DFT-r2SCAN predicts that the (11-20) facet of hexagonal TiCrAlC (No. 187) (4.4 Å thick film) has an E_surf of 2.45 J/m².
PBEsol+D3(BJ) gives the (100) facet of orthorhombic Cd5Se2Te3 (No. 44) (6.7 Å thick film) (remark: doubtful: it includes the strain energy of another functional's geometry) an E_surf of 0.54 J/m².
PET-MAD-S 1.6 (machine-learned potential) predicts that the (001) surface of YZn2Ge2 (Cmcm) (7.9 Å film) has an E_surf of 1.06 J/m².
DFT (LDA) predicts that the (11-20) facet of hexagonal ScPo (scandium polonide) (No. 194) (8.0 Å thick film) has an E_surf of 0.65 J/m².
optPBE-vdW predicts that the (11-20) facet of trigonal CsPbBiCl6 (No. 149) (14.6 Å thick film) (remark: doubtful: it includes the strain energy of another functional's geometry) has an E_surf of 0.22 J/m².
DFT-PBEsol predicts that the (110) surface of MgZr2Ti (P4/mmm) (8.5 Å film) has an E_surf of 1.61 J/m².
N12 predicts that the (110) facet of monoclinic La8AgCu2 (No. 12) (14.9 Å thick film) (remark: doubtful: it includes the strain energy of another functional's geometry) has an E_surf of 0.99 J/m².
DFT-r2SCAN gives the (110) facet of tetragonal CsBr2 (No. 139) (10.3 Å thick film) an E_surf of 0.09 J/m².
optPBE-vdW predicts that the (11-20) facet of rhombohedral Hf2ZrTiN4 (No. 166) (4.7 Å thick film) (remark: doubtful: it includes the strain energy of another functional's geometry) has an E_surf of 2.92 J/m².
EAM (force field) predicts that the (11-20) facet of delta-Pd2Al3 (8.4 Å thick film) has an E_surf of 0.99 J/m².
r²SCAN+D4 gives the (010) facet of monoclinic InAl2As3 (No. 9) (6.2 Å thick film) an E_surf of 0.88 J/m².
r²SCAN+SOC gives the (010) facet of monoclinic Hf2Ta3Si4 (No. 14) (10.2 Å thick film) (remark: doubtful: it includes the strain energy of another functional's geometry) an E_surf of 2.65 J/m².
HSEsol gives the (11-20) surface of CaMgAu2 (R-3m) (11.6 Å film) (remark: doubtful: it includes the strain energy of another functional's geometry) an E_surf of 0.92 J/m².
DFT-r2SCAN predicts that the (11-20) facet of trigonal Ca3STe2 (No. 164) (4.3 Å thick film) has an E_surf of 0.59 J/m².
optB88-vdW predicts that the (010) facet of orthorhombic MgY3Ir2RhZn2 (No. 38) (18.5 Å thick film) (remark: doubtful: it includes the strain energy of another functional's geometry) has an E_surf of 1.60 J/m².
DFT-HSE06 predicts that the (110) surface of In2AsSb (Pmc21) (15.4 Å film) (remark: doubtful: it includes the strain energy of another functional's geometry) has an E_surf of 0.38 J/m².